First-principles data

AlBP2 [P3m1] (+2% biaxial strain parallel to (0001)) was studied in DFT (LDA), where its theoretical minimum direct energy gap equals 0.746 eV.